According to r²SCAN+rVV10, a Cl atom (bonded to 3 W of the surface) of reacted HfCp2Cl2 (split into C10H9ClHf (on W), H (on W) and Cl (on W)) on adsorbate-free W(110) (θ = 0.88 nm⁻²) (remark: other products may be lower) has a shortest Cl(adsorbate)–W(surface) bond length of 2.52 angstrom, a maximum bond length r_max(Cl–W_surf) of 2.62 angstrom and a vertical position with respect to the top non-H surface atom prior to adsorption of 1.9 angstrom.